DFT results

Compound, Space group, Case, Theory, Remark, Result, expt.
trigonal LaTiBiO6, P312, -, optB88-vdW, -, calculated smallest valence-to-conduction band gap at the same k-point 1.945 eV, -
rhombohedral LaAlO3, R-3c, -, HSE, -, calculated smallest valence-to-conduction band gap at the same k-point 5.376 eV, band gap = 5.6 eV (perovskite)
rhombohedral LaCuSeTe, R-3m, -, HSE, -, calculated smallest valence-to-conduction band gap at the same k-point 1.611 eV; hole conductivity effective mass (directional harmonic mean) 0.471 m₀, -
monoclinic Ba5Te3SSe, Cm, shear strain of +1.8% between the [001] and [010] directions, HSE, -, calculated smallest valence-to-conduction band gap at the same k-point 2.715 eV; E_strain 1.044 meV per atom; τ 0.465 GPa, -
trigonal Hf2N2Se, P-3m1, -, HSE, -, calculated smallest valence-to-conduction band gap at the same k-point 2.829 eV, -
orthorhombic Cd2Hg3S3Se2, Imm2, +2.4% (001) biaxial strain, r²SCAN, doubtful: the gap is so narrow that the bands may be crossed or inverted, calculated smallest valence-to-conduction band gap at the same k-point 0.140 eV, -
tetragonal In2Ga2P3As, P-4m2, -, HSE, -, calculated smallest valence-to-conduction band gap at the same k-point 1.458 eV, -
orthorhombic InGa3PSb2As, Pmm2, uniaxially strained by -2% along [001], HSE, -, "calculated smallest valence-to-conduction band gap at the same k-point 0.549 eV; E_strain 2.292 meV per atom; uniaxial stress (+ tensile, − compressive) -1.356 GPa", -
rhombohedral MgAl2TiO6, R-3, -, DD-r2SCANH, -, calculated smallest valence-to-conduction band gap at the same k-point 6.596 eV, -
rhombohedral BeMg2Zn2Te5, R3m, "+2.4% [1-100] uniaxial strain, lateral dimensions fixed", r²SCAN, -, calculated smallest valence-to-conduction band gap at the same k-point 2.007 eV, -
n = 3 Ruddlesden–Popper Sr4Ti3O10, -, -1% (001) biaxial strain, LC-ωPBE+SOC, -, calculated smallest valence-to-conduction band gap at the same k-point 8.876 eV, -
trigonal AlSbSiS, P3m1, -, r2SCAN+rVV10, -, calculated smallest valence-to-conduction band gap at the same k-point 1.204 eV, -